1. SrCuBeGaSe4 [P31], As on Se's site: the study of a defect (r2SCAN, against HSE06's band edges) defect formation energy for a midgap Fermi level, minimized over the allowed atomic chemical potentials 0.82 eV
2. lanthanum magnesium titanate (La2MgTiO6) [P21/c], interstitial silver (Ag_{i}): the study of a defect (r2SCAN, against HSE06's band edges) defect formation energy for a midgap Fermi level, minimized over the allowed atomic chemical potentials 5.64 eV, formation energy of interstitial Ag at mid-gap, referenced to elemental Ag 5.64 eV
3. AlZnAsS [Pca21], copper at the zinc position (Cu_{Zn}): the study of a defect (r2SCAN, against HSE06's band edges, with one trapped carrier's self-interaction removed) defect formation energy for a midgap Fermi level, minimized over the allowed atomic chemical potentials 0.22 eV
4. Cu3PSe2S2 [Pmn21], interstitial hydrogen (H_{i}): the study of a defect (r2SCAN, against HSE06's band edges) defect formation energy for a midgap Fermi level, minimized over the allowed atomic chemical potentials 1.72 eV
5. yttrium niobate (YNbO4) [P2/c], interstitial chlorine (Cl_{i}): the study of a defect (r2SCAN, against HSE06's band edges) defect formation energy for a midgap Fermi level, minimized over the allowed atomic chemical potentials 5.46 eV, formation energy of interstitial Cl at mid-gap, referenced to elemental Cl 4.26 eV
6. Al7As5S3 [Pmc21], germanium at the arsenic position (Ge_{As}): the study of a defect (r2SCAN+rVV10, against HSE06's band edges, with one trapped carrier's self-interaction removed) defect formation energy for a midgap Fermi level, minimized over the allowed atomic chemical potentials 0.67 eV
7. cadmium silicon phosphide (CdSiP2) [Pna21], silver at the cadmium position (Ag_{Cd}): the study of a defect (r2SCAN+rVV10, against HSE06's band edges) defect formation energy for a midgap Fermi level, minimized over the allowed atomic chemical potentials 0.17 eV
8. Sc3O4F [Cmc21], interstitial hydrogen (H_{i}): the study of a defect (r2SCAN, against HSE06's band edges) defect formation energy for a midgap Fermi level, minimized over the allowed atomic chemical potentials 0.75 eV
9. AsSe2 [C2], interstitial hydrogen (H_{i}): the study of a defect (r2SCAN+rVV10, against HSE06's band edges) defect formation energy for a midgap Fermi level, minimized over the allowed atomic chemical potentials 1.48 eV
10. Be2ZnTe3 [P61], antimony at the tellurium position (Sb_{Te}): the study of a defect (r2SCAN+rVV10, against HSE06's band edges, with one trapped carrier's self-interaction removed) defect formation energy for a midgap Fermi level, minimized over the allowed atomic chemical potentials 0.12 eV
11. LaTeCl [Pnma], sulfur at the chlorine position (S_{Cl}): the study of a defect (r2SCAN+rVV10, against HSE06's band edges, with one trapped carrier's self-interaction removed) defect formation energy for a midgap Fermi level, minimized over the allowed atomic chemical potentials 0.19 eV
12. AlGaBeO4 [Imma], interstitial fluorine (F_{i}): the study of a defect (r2SCAN, against HSE06's band edges) defect formation energy for a midgap Fermi level, minimized over the allowed atomic chemical potentials 3.62 eV, formation energy of interstitial F at mid-gap, referenced to elemental F 0.69 eV
13. AlY3O6 [Cmc21], interstitial copper (Cu_{i}): the study of a defect (r2SCAN, against HSE06's band edges) defect formation energy for a midgap Fermi level, minimized over the allowed atomic chemical potentials 3.16 eV, formation energy of interstitial Cu at mid-gap, referenced to elemental Cu 3.16 eV
14. Be2CdMgS4 [P2221], phosphorus at the sulfur position (P_{S}): the study of a defect (r2SCAN, against HSE06's band edges, with one trapped carrier's self-interaction removed) defect formation energy for a midgap Fermi level, minimized over the allowed atomic chemical potentials 0.92 eV
15. Li9Ag3As4 [I-42m], interstitial H: the study of a defect (r2SCAN+rVV10, against HSE06's band edges) defect formation energy for a midgap Fermi level, minimized over the allowed atomic chemical potentials 1.12 eV
16. Cu3LiI4 [Pnma], interstitial hydrogen (H_{i}): the study of a defect (r2SCAN, against HSE06's band edges) defect formation energy for a midgap Fermi level, minimized over the allowed atomic chemical potentials 1.19 eV